compound & space group & case & method & result \\
\hline
strontium disilicide & R$\bar{3}$m & Eu replacing Sr, 1 in 8 & HSE & energy of substitution -0.19 eV \\
ZrPdAs & P31m & neutral native As interstitial, 27-atom cell, from the pure elements & PET-OMat-S (machine-learned potential) & energy of formation 3.25 eV \\
InGa$_{2}$AlO$_{6}$ & R$\bar{3}$ & (11$\bar{2}$0)-oriented surface, 5.2 Å film & r²SCAN+D4 & calculated band-gap energy 2.66 eV \\
ScBiS$_{3}$ & P2$_{1}$/m & (100)-oriented surface, 18.3 Å film & HSE & ionization energy 7.21 eV \\